First-principles data

rhombohedral Y₈Sb₃AsTe₄ in R3̄m, rhombohedral, 121Sb nuclear gamma resonance (NGR) spectrum by r2SCAN+rVV10 → δ(Sb) relative to InSb 1.71 mm/s, e²qQ for Sb -0.55 mm/s, EFG Vzz (Sb) 1.25 ×10²¹ V/m², EFG asymmetry parameter η at the Sb site 0.71